Simulation summary

HSE06 predicts that a vacant Si site in 4H-carborundum (4H polytype, charge -1, spin 3/2, on the hexagonal site of Si, about C3v symmetry, nucleus: C with 4 Si at 1.88 to 1.91 Å, 2.96 Å from the atom with the most spin, mean of 3 alike) has a principal ¹³C hyperfine value (smallest in size) of 4.01 MHz, a principal ¹³C hyperfine value (middle in size) of 4.09 MHz, a principal ¹³C hyperfine value (largest in size) of 7.47 MHz and a core-polarization part of the isotropic ¹³C hyperfine coupling of -1.03 MHz.